DFT results

According to r²SCAN with spin–orbit coupling, n-type conduction in WSr2O5 (space group C2/c) has a thermopower at 900 K for a doping level of 1e+18 cm⁻³ of -712 uV/K, a thermopower at 900 K for a doping level of 1e+19 cm⁻³ of -514 uV/K, a thermopower at 900 K for a doping level of 1e+20 cm⁻³ of -321 uV/K and a thermopower at 900 K for a doping level of 1e+21 cm⁻³ of -153 uV/K.

At the r²SCAN with spin–orbit coupling level, SnCdAg2Se2S2 (space group Fmm2) (remark: The undoped crystal's own electrons and holes change the coefficient by 10 μV/K or more up to 10¹⁹ per cm³ at 600 K and up to 10²⁰ at 900 K, and the second set's often at heavier doping and lower temperature too. Those values, of which some even have their sign reversed, hang on the gap, and on giving electrons and holes the same relaxation time. r2SCAN usually makes a gap too narrow. HSE06 gives these bands a gap of 0.91 eV) shows a Seebeck coefficient at zero doping and 300 K with 1/τ(E) ∝ DOS(E) of -548 uV/K, a Seebeck coefficient at zero doping and 600 K with 1/τ(E) ∝ DOS(E) of -258 uV/K and a Seebeck coefficient at zero doping and 900 K with 1/τ(E) ∝ DOS(E) of -165 uV/K.

According to r2SCAN meta-GGA, Ag2Y2Se3S (space group Cm) (at T = 300 K) has a third-order force as a percentage of the second-order force for classical thermal displacements of 23, a percentage contribution of four-phonon processes to the scattering of heat-carrying phonons of 14 and a coherences' conductivity κ_C as a percentage of total lattice thermal conductivity of 14.

At the r²SCAN+U level, BaMoF6 (space group P-1) shows a specific isochoric heat capacity c_v at T = 298 K of 0.489 kJ/(kg K).

According to r2SCAN meta-GGA, Mg2SiSe4 (space group Pnma) (at T = 300 K) has a median phonon group velocity (heat-carrying modes, κ_max direction) of 1.8 km/s and a median relaxation time of heat-carrying phonons along the highest-κ direction of 12 ps.

According to HSE06 with spin–orbit coupling, n-type conduction in SnZnCu2SeS3 (space group P1) has a maximum power factor divided by relaxation time at 300 K with a Seebeck coefficient magnitude of at least 100 μV/K of 1.5 ×10¹⁰ W/(m K² s), a maximum power factor divided by relaxation time at 600 K with a Seebeck coefficient magnitude of at least 100 μV/K of 4.3 ×10¹⁰ W/(m K² s) and a maximum power factor divided by relaxation time at 900 K with a Seebeck coefficient magnitude of at least 100 μV/K of 21 ×10¹⁰ W/(m K² s).

At the r²SCAN with spin–orbit coupling level, AlGaCu2S4 (space group I-42m) shows an undoped electrical conductivity over relaxation time along the a axis at 900 K of 0.0027 ×10¹⁸ per Ω m s and a σ_c/τ (undoped, 900 K) of 0.0018 ×10¹⁸ per Ω m s.

At the r2SCAN meta-GGA level, CaMgTi2O6 (space group R3) shows an elastic constant C11 of 318 GPa, an elastic constant C12 of 142 GPa, an elastic constant C13 of 80.7 GPa, an elastic constant C33 of 229 GPa, an elastic constant C44 of 68.0 GPa and an elastic constant C14 of 11.6 GPa.

According to HSE06 with spin–orbit coupling, p-type carriers in Hf2La2O5S2 (space group I4/mmm) has a peak τ-scaled power factor σS²/τ at 300 K of 5.4 ×10¹⁰ W/(m K² s), a peak τ-scaled power factor σS²/τ at 600 K of 15 ×10¹⁰ W/(m K² s) and a peak τ-scaled power factor σS²/τ at 900 K of 34 ×10¹⁰ W/(m K² s).

At the PBEsol+U level, IrZnLa2O6 (space group P2_1/c) shows an electronic contribution to the dielectric constant of 7.65, an ionic permittivity of 16.5, a refractive index of 2.77, a birefringence Δn of 0.248, a sub-bandgap reflectance of 0.220 and an electronic polarizability volume of 20.4 Å³ per formula unit.

At the r2SCAN meta-GGA level, ZnY2O4 (space group C2/m) shows a cell volume per atom of 14.1 Å³/atom.

At the r2SCAN meta-GGA level, Ba3In2O5Te (space group P4/mmm) shows a calculated minimum direct band gap of 0.25 eV and a calculated band gap in the presence of spin-orbit coupling of 0.00 eV.

At the HSE06 with spin–orbit coupling level, p-type carriers in Mg3TeO6 (space group R-3) (remark: The holes are so heavy that they may hop rather than move in bands, which the calculation assumes) shows a thermopower at 900 K for a doping level of 1e+18 cm⁻³ of 846 uV/K, a thermopower at 900 K for a doping level of 1e+19 cm⁻³ of 648 uV/K, a thermopower at 900 K for a doping level of 1e+20 cm⁻³ of 450 uV/K and a thermopower at 900 K for a doping level of 1e+21 cm⁻³ of 250 uV/K.

At the r2SCAN meta-GGA level, Nb2Mg4O9 (space group P-3c1) shows a ⟨ε_static⟩ of 13.2, an average polar phonon energy of 85 meV and a ⟨ħω_ph⟩ of 48 meV. In experiments on it, the static permittivity is 11 (corundum structure, microwave range).

According to HSE06 with spin–orbit coupling, n-type conduction in Al2MgCa2Si3O12 (space group P1) has a thermopower at 900 K for a doping level of 1e+18 cm⁻³ of -531 uV/K, a thermopower at 900 K for a doping level of 1e+19 cm⁻³ of -335 uV/K and a thermopower at 900 K for a doping level of 1e+20 cm⁻³ of -153 uV/K.

According to r2SCAN meta-GGA, InAsO4·H2O (space group P-1) has a H–O nearest-neighbor distance of 0.98 Å, an As–O nearest-neighbor distance of 1.66 Å and an In–O nearest-neighbor distance of 2.09 Å.

At the r²SCAN+U level, SrBiMnFeO6 (space group R3) shows a Mn–O nearest-neighbor distance of 1.89 Å, a Fe–O nearest-neighbor distance of 1.99 Å, a Bi–O nearest-neighbor distance of 2.34 Å and a Sr–O nearest-neighbor distance of 2.52 Å.

According to HSE06 with spin–orbit coupling, n-type conduction in Hg2Ge2As3P (space group C2) has a thermopower at 300 K for a doping level of 1e+18 cm⁻³ of -95 uV/K and a thermopower at 300 K for a doping level of 1e+19 cm⁻³ of -32 uV/K.

At the r2SCAN meta-GGA level, Au3Ho3Sb4 (space group I-43d) shows a Ho root mean square displacement (1D RMSD) at 0 K of 0.036 Å, an Au root mean square displacement (1D RMSD) at 0 K of 0.035 Å and a Sb root mean square displacement (1D RMSD) at 0 K of 0.036 Å.

At the r²SCAN+rVV10 level, Sr4Se3S (space group R-3m) shows a specific isochoric heat capacity c_v at T = 298 K of 0.311 kJ/(kg K).

According to HSE06 with spin–orbit coupling, Ag2MgSnSe4 (space group I-42m) has a S_undoped(600 K) of -559 uV/K and a S_undoped(900 K) of -369 uV/K.

At the r²SCAN with spin–orbit coupling level, p-type carriers in Cu2CaO2 (space group I4_1/amd) shows a thermopower at 900 K for a doping level of 1e+18 cm⁻³ of 795 uV/K, a thermopower at 900 K for a doping level of 1e+19 cm⁻³ of 598 uV/K, a thermopower at 900 K for a doping level of 1e+20 cm⁻³ of 400 uV/K and a thermopower at 900 K for a doping level of 1e+21 cm⁻³ of 206 uV/K.

According to r²SCAN with spin–orbit coupling, p-type carriers in Ag2GeSe2S (space group Cmc2_1) (remark: The undoped crystal's own electrons and holes change the coefficient by 10 μV/K or more up to 10¹⁸ per cm³ at 600 K and up to 10¹⁹ at 900 K, and the second set's often at heavier doping and lower temperature too. Those values, of which some even have their sign reversed, hang on the gap, and on giving electrons and holes the same relaxation time. r2SCAN usually makes a gap too narrow. HSE06 gives these bands a gap of 1.05 eV) has a thermopower at 300 K for a doping level of 1e+18 cm⁻³ of 526 uV/K, a thermopower at 300 K for a doping level of 1e+19 cm⁻³ of 329 uV/K, a thermopower at 300 K for a doping level of 1e+20 cm⁻³ of 144 uV/K and a thermopower at 300 K for a doping level of 1e+21 cm⁻³ of 51 uV/K.

At the HSE06 with spin–orbit coupling level, Sr2SnSbP (space group P21/m) shows an intrinsic carrier concentration at 600 K of 1.7e+16 per cm³ and an intrinsic carrier concentration at 900 K of 4.6e+17 per cm³.